C (Fd-3m), substitutional B adjacent to substitutional B, charge 0, D3d symmetry by HSE06 at r²SCAN's lattice => mean distance from B to 3 C neighbours (for the other of the defect's two B) 1.532 Å, mean distance from B to 3 C neighbours (for one of the defect's two B) 1.532 Å
zinc-blende InP (F-43m), H interstitial defect adjacent to Si replacing In, charge +1, spin 1/2, about C3v symmetry, nucleus: P with 4 In at 2.55 to 2.56 Å, 8.67 Å from the atom with the most spin, mean of 3 alike by HSE (remark: this charge is never the stable one; the isotropic part lacks core polarization) => principal ³¹P hyperfine value (smallest in size) 22.3 MHz, principal ³¹P hyperfine value (middle in size) 22.7 MHz, principal ³¹P hyperfine value (largest in size) 36.2 MHz
ordered In₀.₂₅Al₀.₇₅P (P-43m), H replacing P, an ordered alloy by DD-RSH-CAM (remark: a charge may not be stable) => lowest stable charge -2 e
W(110) (clean surface), surface W atom (bonded to 10 W, and to N of the adsorbate; 0.1 Å above the adsorbate-free surface's top heavy atom) beside intact adsorbed BuNH2, coverage 0.88 per nm² by PBEsol ΔSCF on r²SCAN+rVV10 geometries (remark: its lab check passed, but had no case like this) => core-level W 4f7/2 binding energy (from the Fermi level, calibrated to one measured line) 31.32 eV, core-level W 4f7/2 binding-energy shift (relative to the substrate's own line) -0.07 eV
second transition state of the water-only wet etch step breaking the Si-N bond of the silicon nitride cluster SiF₃-N(SiH₃)₂, 2 further explicit waters, in pure water, associative path; at this point: Si-O forms by B3LYP-D4/C-PCM => Si-N distance (bond to the leaving group) 1.730 Å, magnitude of the imaginary frequency 68 cm-1, Si-O distance (forming bond) 2.941 Å, angle between the forming bond and the bond to the leaving group 176 degrees
initially bare Si0.5Ge0.5(100), with buckled dimers (p(2×2)), after adsorbing 1.6 H per nm², 1.23 nm² cell by HSE06//r²SCAN+rVV10 (remark: one random arrangement of the alloy; r2SCAN+rVV10 missed its lab check on level shifts) => highest occupied level of the slab's upper half (relative to vacuum) -5.33 eV, lowest unoccupied level of the slab's upper half (relative to vacuum) -4.45 eV
N₂H₄* → NH₂NH* + H* on Ru(0001) precovered with 5.9 C₂H₅/nm², 1.02 nm² cell by optB88-vdW//rev-vdW-DF2 (remark: the same calculation in rev-vdW-DF2 missed its lab check on clean surfaces' barriers) => activation barrier from the adsorbed reactant 0.63 eV, reverse activation barrier from the separately adsorbed products 1.51 eV, energy of the transition state less that on the clean surface, both relative to the gas 0.89 eV
Mn-on-Ru substitutional defect at a CsCl-type RuAl Σ5 (210)[001] symmetric tilt CSL boundary, 2.51 solute atoms per nm² by LDA + Landauer transport (remark: the same calculation in r2SCAN missed its lab check on pure metals' clean boundaries; what a magnetic solute adds depends strongly on the functional; may not be converged) => specific resistance added to the clean boundary's 0.31 fΩ m², specific resistance 2.00 fΩ m², mean electron reflection probability 72.8 %, Landauer conductance per area 0.3645 ×10¹⁵ S/m²
zinc blende AlN with Ga on 4.17% of the cation sites and Gd on 4.17% of the cation sites, stress-free, one quasi-random Al44Ga2Gd2N48 cell by r²SCAN+rVV10 => effective coordination number of N 3.9, mean bond length of N 1.901 Å
conversion of the ring species cyclo[C(CH₂CH₃)CH₂CH₂CH₂CH]* to cyclo[C(CH₂CH₃)CH₂CH₂CHCH]* with release of H* onto Rh(100) by RPBE//rev-vdW-DF2 (remark: not checked against measurements) => reaction energy (each species adsorbed separately) -0.28 eV
a-SiO₂ bearing 4.1 Si–CH₃ groups per nm², recoil ejection of Si(CH3)2 from the surface, kick along the outward normal to the group Si(CH3)2 as a whole, which has 2 Si-O bonds to the surface and whose Si lies 2.64 Å below the highest atom, 1.45 nm² cell at 0 K, one trajectory after a recoil of 15.83 eV, the departing fragment being the kicked atoms with any ligands that hung on them, less any that have broken away by r²SCAN molecular dynamics (remark: a learned potential made the glass) => greatest force pulling the departing fragment back 5.97 eV/Å, rise of the departing fragment at the greatest force 0.99 Å
amorphous InGaZnO₄ quenched at 3 K/ps, O atom (neighbours Ga at 1.86 Å (which has 4 O), Ga at 1.86 Å (5 O), Zn at 1.93 Å (4 O)), defect-free, quenched sample 6, 1 eV broadening, energy scale calibrated to ZnO's measured peak by LAK with a full core hole on r²SCAN geometries (remark: such values missed their lab check; a learned potential made the glass) => onset of the O K-edge absorption (where the cross-section reaches 0.25 Mb) 532.66 eV, centroid of the O K-edge absorption (over 528 to 548 eV) 538.91 eV, peak energy of the O K-edge absorption (1st of 2 peaks) 535.4 eV, peak energy of the O K-edge absorption (2nd of 2 peaks) 542.4 eV
4H-SiC(0001), with one H on each top Si atom, etch step (*C)3Si• + CHF3(g) → (*C)3SiF + CHF2(g) (the dangling bond taking F from CHF3), 0.98 nm² cell by transition-state theory on HSE06-D3(BJ)//r²SCAN+rVV10 with a ωB97M-V cluster correction (remark: r2SCAN+rVV10 missed its lab check on barriers; on the hexagonally stacked one of this polytype's two terraces; semilocal DFT tends to lower or remove radicals' barriers) => log10 of the rate of crossing the barrier in s⁻¹ (from the gas at 1 Torr, per free site, 25 °C) -15.9, log10 of the rate of crossing the barrier in s⁻¹ (from the gas at 1 Torr, per free site, 250 °C) -7.8, log10 of the rate of crossing the barrier in s⁻¹ (from the gas at 1 Torr, per free site, 600 °C) -3.3, log10 of the rate constant of crossing the barrier in s⁻¹ (from the adsorbed state, 25 °C) -7.3
bare wurtzite ZnO(10-10), etch step *OH + *OH → *O + H2O(g) (H2O forming from OH and a neighbouring OH; once the site has reacted with 2 HBr), 1.34 nm² cell by r²SCAN+rVV10 (remark: not checked against measurements; a higher saddle may lie on the way; includes a rearrangement after desorption; the initial surface may have a lower form) => overall barrier (largest rise from any state to a later one, desorption included) 2.23 eV
ScCp2Cl adsorbed on Al/Sc-terminated Al3Sc(111) precovered with 5.4 C2H5 per nm², 2.03 nm² cell by rev-vdW-DF2 (remark: this method missed its lab check on clean surfaces; it binds differently on the clean surface) => change in adsorption energy from the clean surface (positive if weaker) 0.69 eV
vapor-phase conversion of TaH₂(CH₃)Cl₂ and SiH₄ into TaH₃Cl₂ and SiH₃CH₃ by exchange of ligands by transition-state theory with Eckart tunneling on PBE0-D3(BJ)//ωB97X-D3(BJ) (remark: not checked against measurements) => log10 of the rate constant in cm³ molecule⁻¹ s⁻¹ (100 °C, high-pressure limit) -25.1, log10 of the rate constant in cm³ molecule⁻¹ s⁻¹ (200 °C, high-pressure limit) -22.7, log10 of the rate constant in cm³ molecule⁻¹ s⁻¹ (300 °C, high-pressure limit) -21.2, log10 of the rate constant in cm³ molecule⁻¹ s⁻¹ (400 °C, high-pressure limit) -20.1